Calculated properties

With HSE06, we obtain for Ga8Sb7P in P3m1 an energy of mixing from GaP and GaSb in the P63mc structure of 24.59 meV/atom.